an extra Rh atom in amorphous Ti38B25N37, relaxed from the largest voids, mean over sites | r²SCAN (remark: a learned potential made the glass) | Bader charge of Rh at the saddle point of the lowest-barrier hop: -0.43 e | Bader volume of Rh at the transition state of the easiest hop: 18.1 Å³ | magnetic moment of Rh at the saddle point of the lowest-barrier hop: 0.0 μB | minimum Rh–neighbour separation at the saddle point of the most facile hop: 2.11 Å
wurtzite-structure AlN, (0001) growth plane, +2% biaxial strain | DFT-LDA (remark: not checked against measurements) | lattice parameter a: 3.150 Å | c-axis lattice constant: 4.880 Å
Cu [Fm-3m], Mg-Cl pair (Mg on Cu's site and Cl on Cu's site), 108-site supercell, 3.57 Å apart, on lattice sites 3.57 Å apart, sharing 4 host neighbours | r²SCAN (remark: this method missed its lab check on indium's pairs in Cu and Ag) | E$_b$ (positive if bound): -0.044 eV
monoclinic (P21/c) Hf0.5Zr0.5O2 with C on 12.5% of the cation sites, stress-free, one quasi-random Hf14Zr14C4O64 cell | r²SCAN (remark: not checked against measurements) | minimum pseudocubic lattice parameter: 5.141 Å | length of the middle pseudocubic axis: 5.203 Å | longest pseudocubic lattice parameter: 5.343 Å
amorphous oxide of Ga and Zn in the atomic ratio 1:5, O atom (bonded to 1 Ga and 2 Zn at 1.78 to 1.95 Å), pristine structure from quench run 1 | LAK on r2SCAN geometries (remark: such values missed their lab check; a learned potential made the glass) | ¹⁷O quadrupole coupling C_Q (eQV_zz/h): 4.01 MHz
SiF$_4$_ads → SiF$_3$_ads + F_ads on silicon-terminated NbSi$_2$(10-12) | r2SCAN+rVV10//rev-vdW-DF2 (remark: the same calculation in rev-vdW-DF2 missed its lab check) | reaction barrier measured from the adsorbed reactant: 0.67 eV | E$_a$,app (from the gas-phase reactant): 0.40 eV
Ge [Fd-3m], in shear on (110) along [001], other stresses relaxed | r²SCAN | relative volume change at 1.4% shear strain: 0.0 % | relative volume change at 3.5% shear strain: 0.0 % | relative volume change at 7% shear strain: 0.3 % | relative volume change at 10.5% shear strain: 0.5 % | relative volume change at 14% shear strain: 0.8 % | relative volume change at 17.5% shear strain: 1.3 %
aqueous [Cu(C2H3O2)(H2O)5]⁺, octahedral, doublet, ligand bound by 1 carboxyl O; ligand, in any protonation state: acetate | ωB97M-V/SMD//B3LYP-D4 with no outer waters | Cu partial atomic charge (IAO): 1.44 e | intrinsic atomic orbital charge on the acetate ligand: -0.70 e | mean IAO charge of the aqua ligands: 0.05 e | max q$_{IAO}$(H): 0.439 e | net spin population (α − β) on Cu: 0.78
wurtzite BeO [P6$_3$mc], As$_\text{Be}$, Δμ$_i$ = 0 for all elements, relative to the elemental phases | HSE (remark: not checked against measurements) | ΔH$_f$ (E$_F$ = E$_{VBM}$ + E$_g$/2): 10.14 eV | favoured charge state with the Fermi energy at the middle of the band gap: 1 e | defect formation energy of the +3 charge state for E$_F$ at the valence band edge: -0.52 eV | defect formation energy of the +1 charge state for E$_F$ at the valence band edge: 5.36 eV | defect formation energy of the 0 charge state for E$_F$ at the valence band edge: 10.57 eV | defect formation energy of the -1 charge state for E$_F$ at the valence band edge: 16.49 eV
bare (0001)-oriented ruthenium surface, C atom (bonded to 3 H and O; one of 4 alike) of intact adsorbed Hf(OMe)4, adsorbate coverage of 0.99 per nm² | r2SCAN on r2SCAN+rVV10 geometries | Q$_{Bader}$ of C (ground state): 0.55 e | range of initial-state C 1s core-level shifts among like atoms (max − min): 0.36 eV
gaseous SnCl(OH)2⁺, singlet, cation of: chlorodihydroxotin | ωB97X-D3(BJ) | Sn–Cl distance: 2.214 Å | Sn–O distance (center to ligand): 1.882 Å | minimum Cl-Sn-O angle: 119 ° | widest Cl–Sn–O angle: 125 ° | O–Sn–O interatomic angle: 116 °
first intermediate of Si-N bond cleavage by HF in the silicon nitride cluster model Si(NH$_2$)$_2$(OH)-NH$_2$ in water, 3 further explicit waters, etchant at 1 mol/L, associative path; at this point: adduct | B3LYP-D4/C-PCM | Si-N bond distance (bond to the leaving group): 1.749 Å | interatomic distance between Si and F in the new bond: 1.717 Å | angle θ between the newly formed bond and the bond to the leaving group (LG): 92 °
the gas-phase reaction Cu(hfac)(vtms) → Cu(vtms) + hfac, hfac: hexafluoroacetylacetonate, vtms: vinyltrimethylsilane, SiC5H12 | a collision-limit estimate on PBE0-D3(BJ) with Lindemann falloff (remark: not checked against measurements) | upper bound on the rate constant as log10(k/s⁻¹), 300 °C, 100 Pa N$_2$: -22.6
silicon impurity at the CSL Σ3 (111)[1-10] symmetric tilt boundary in face-centred cubic rhodium, solute coverage of one atom per 0.75 nm² | r²SCAN (remark: only its sign was checked against measurements; the host has moments that may be an artifact) | change in ideal work of separation per segregant atom, Rice-Wang thermodynamic model, segregant at its most favourable site on either fracture surface (negative if embrittling): -0.48 eV | change in work of separation per unit area (solute at its most stable site on either fracture surface): -0.10 J/m^2
zinc blende InP [F-43m], Re$_\text{In}$, charge-neutral | PBEsol (partly with r2SCAN force constants) + T-matrix and Boltzmann transport (remark: the same calculation in r2SCAN missed its lab check; from a small supercell, whose images affect the defect strongly) | lattice thermal conductivity at 300 K for a defect concentration of 1 × 10¹⁷ cm⁻³: 51.0 W/(m K) | 300 K lattice thermal conductivity at a defect density of 1E18 cm-3: 50.3 W/(m K) | lattice thermal conductivity at 300 K for a defect concentration of 1 × 10¹⁹ cm⁻³: 44.6 W/(m K) | κ$_L$ at 300 K with 1 × 10²⁰ defects/cm³: 27.1 W/(m K) | κ$_L$ at 300 K with 1 × 10²¹ defects/cm³: 13.1 W/(m K)
electron-impact cracking of Fe(CO)$_3$ gas to Fe(CO)$_2$⁺ + CO + 2e⁻ | ωB97M-V//ωB97X-D3(BJ) (remark: not checked against measurements; unsure, as CCSD(T) disagrees) | thermochemical threshold at 0 K: 7.41 eV
hydroxylated rutile SnO2(110), with 4.7 terminal OH and 4.7 bridging OH per nm², O atom (in ClMoO2; bonded to Mo; accepting an H bond from O; one of 2 alike) of the adsorbed product of the step O-H* + MoO2Cl2 → O-MoO2Cl* + HCl, adsorbate coverage of 0.78 per nm² | r2SCAN+rVV10 (remark: the product may have lower forms) | length of the O–Mo bond: 1.72 Å | H···A distance as acceptor A in O–H···A: 1.71 Å | vertical distance above the highest heavy atom of the adsorbate-free surface: 1.4 Å
amorphous HfO$_2$ surface with an OH density of 6.7 nm⁻², reaction O-H* + Ti(OiPr)4 → O-Ti(OiPr)3* + iPrOH (first ligand exchange), lateral cell area of 1.19 nm² | r2SCAN+rVV10 (remark: one patch of a glass that a learned potential made) | Ti-O bond length of the newly formed bond in the product: 2.07 Å
α-cristobalite SiO2(101) with 4.9 single silanols per nm², etch step (*O)2(*S)SiF + HF(g) + HF(g) → (*O)(*S)SiF2 + *OH + HF(g) (HF breaking the Si-O back bond, with a second HF as the proton's relay; S in place of one of the site's O neighbours), 1.63 nm² cell | transition-state theory on RPBE//r2SCAN+rVV10 (remark: r2SCAN+rVV10 missed its lab check on barriers; a higher saddle may lie on the way) | log10 of the unimolecular rate constant in s⁻¹ at 25 °C, adsorbed state to transition state: -18.3 | log10 of the unimolecular rate constant in s⁻¹ at 250 °C, adsorbed state to transition state: -5.4 | log10 of the unimolecular rate constant in s⁻¹ at 600 °C, adsorbed state to transition state: 1.4
threefold-coordinated Si site (two Si neighbors, one O neighbor) with H added to its dangling bond near the Al$_2$O$_3$/Si(001) boundary, 0.6 Å from the bottom Al$_2$O$_3$/Si(001) interface (interface 2), on the Si side | HSE (remark: one site in one model) | net spin moment, q = 0: 0.00 μB
the first transition state in the aqueous cleavage of the Si-O bond of SiF3-OB(OH)2 (a cluster model of borosilicate glass) by H3PO4, 3 further explicit waters, etchant at 1 mol/L, associative path; at this point: Si-O forms | B3LYP-D4/C-PCM | Si-O bond distance (bond to the leaving group): 1.605 Å | magnitude of the imaginary wavenumber: 82 cm-1 | d(Si–O) of the forming bond: 2.293 Å | ∠(incoming group···central atom–leaving group): 81 °
B27 TiSi, single-crystalline, (010) top surface, I ∥ [001], specularity parameter p = 0 at all surfaces | r2SCAN + a Boltzmann size-effect model (remark: not checked against measurements; its bulk resistivity comes from a calculation that missed its lab check) | thin-film resistivity at 295 K and 5 nm thickness: 48.7 uOhm cm | thin-film resistivity at 295 K and 10 nm thickness: 35.0 uOhm cm | thin-film resistivity at 295 K and 20 nm thickness: 27.5 uOhm cm
hydroxylated wurtzite ZnO(0001), with 5.6 bridging OH per nm², C atom (in C3H9Si; bonded to 3 H and Si; one of 3 alike) of reacted SiMe3Cl (split into C3H9Si (on O) and Cl (on Zn)), coverage 0.92 per nm² | HSE06 ΔSCF on r2SCAN+rVV10 geometries (remark: its lab check passed, but had no case like this; the slab has an unscreened polarization field; the slab's own field lowers the top's lines by roughly 0.2 eV against the substrate's; other products may be lower) | BE(C 1s) relative to E$_{vac}$ of the surface prior to adsorption (single-line experimental calibration): 287.36 eV
the aqueous cleavage of the Si-Si bond of SiH-Si under the dimer of a nine-atom cage cut from Si(100) and capped with H (a cluster model of silicon) by HF2⁻, 3 further explicit waters, etchant at 1 mol/L, direct path with no adduct | B3LYP-D4/C-PCM (remark: this method missed its lab check; a lower path may exist) | Gibbs free energy rise ΔG (25 °C, between the two barrier-defining points of ωB97M-V): 133.0 kJ mol⁻¹